First-principles data

compound, symmetry, theory, mean electron effective mass [m_e]
rhombohedral ordered La₂S₁.₅Te₁.₅, "R3m, No. 160", r²SCAN+rVV10, 0.85